DFT results

isolated Mo adatom on Ta(110) by r2SCAN+rVV10 -> shortest interatomic distance to Ta at the top of the lowest hopping barrier 2.42 Å, zTS − z_top(clean) for the lowest-barrier hop 1.82 Å, QTAIM (Bader) charge at the saddle point of the lowest-barrier hop -0.41 e, absolute value of the Hirshfeld-projected spin moment on the adatom, easiest-hop TS 0.82 Bohr magnetons